We ran MACE-MPA-0+D3(BJ) (machine-learned potential) on Mg4Zn3O7 (space group Imm2) and found that its formation energy is -2.34 eV/atom.
When trigonal BaMoSbO6 (space group P312) is calculated with PET-OMAD-S (machine-learned potential) (remark: without LO-TO splitting), the highest Γ-point phonon frequency is 671 cm⁻¹.
When Nb5Ru (space group Cmmm) is calculated with PET-OMAD-S (machine-learned potential), the formation energy is -0.13 eV/atom.
We ran HSE06 on the (110) surface of Ir4Co (space group I4/m) (8.4 Å film) and found that its DOS within ~0.2 eV of EF is 0.539 states/eV per atom, its degree of spin polarisation around EF is -13.00 % and its largest local spin magnetic moment μ_spin is 2.306 μB.